crystal & symmetry & system & theory & remark & trap level E$_t$ − E$_v$ (0/-) [eV] & trap depth E$_c$ − E$_t$ (0/-) [eV] \\
\hline
monoclinic hafnium oxide & P2$_1$/c & nearest-neighbor H$_{i}$–V$_{O}$ pair, 4-coordinate O site, mean O–Hf bond length 2.20 Å, spin-only moments 1 μB (charge 0) and 0 μB (charge -1), charge 0 in a higher-lying local minimum & r2SCAN meta-GGA & one charge is never the lowest (negative U); this method missed its lab check & 4.09 & 0.50 \\